Al6AsP3Sb2 (space group No. 5), (100) slab, film 18.4 angstroms in thickness; GLLB-SC; calculated Eg: 1.60 eV
Al2InO6Sc (space group No. 146); GGA-PBE; mean atomic volume: 10.3 Å3/atom
GePdPtSi (space group No. 31), neutral N(i) center, cell size N_atoms = 32; GGA-PBE; density of states N(E) averaged over approximately EF ± 0.4 eV: 0.256 states/eV per atom
anatase O2Ti; GGA-PBEsol; cell length a: 3.773 angstrom; c: 9.563 angstrom; density ρ: 3.896 g/cm^3; nearest-neighbor distance averaged over all atoms: 1.930 angstrom; average bond length from Ti to its 6 closest atoms: 1.948 angstrom [measured: a = 3.784, c = 9.507 Å (anatase), density = 3.9 g/cm³ (anatase, specific gravity)]
HfN8PbSi4 (space group No. 160); AM05; mean atomic volume: 10.5 Å3/atom
Al2MnNi (space group No. 123), (110) slab, film 9.9 angstroms in thickness; r²SCAN; surface energy per unit area: 1.76 J/m²
GeMoSi3W (space group No. 38), (010) slab, film 6.8 angstroms in thickness; vdW-DF-cx (remark: doubtful: it includes the strain energy of another functional's geometry); surface energy per unit area: 2.50 J/m²
O4TaV (space group No. 65), Cl(O) center (next to 1 Ta and 2 V), Cl doping level: 6.25%; r²SCAN; density of states N(E) averaged over approximately EF ± 0.4 eV: 0.253 states/eV per atom; spin polarization P close to the Fermi level: 88.32 %; total spin magnetic moment of the cell: 8.999 μ_B; highest spin magnetic moment among all atomic sites: 1.577 μ_B
AlIn4P3Sb2 (space group No. 160), (11-20) slab, film 4.3 angstroms in thickness; r²SCAN; calculated minimum direct band gap: 2.020 eV
AlGa2InO6 (space group No. 146), Pb(In) center, sublattice concentration 1/4; LDA; highest spin magnetic moment among all atomic sites: 0.235 μ_B
LiCdPO4 (space group C2), Tl substituting for Cd, under +1.6% of biaxial strain in the (110) plane, 1 in 5; r²SCAN; total spin magnetic moment of the cell: 1 μ_B; highest spin magnetic moment among all atomic sites: 0.308 μ_B
ordered W0.5Mo0.5N (space group No. 156), Hf(W) center (site 2 of 2), sublattice concentration 1/8; AM05 (remark: doubtful: it includes the strain energy of another functional's geometry); substitution energy: -2.42 eV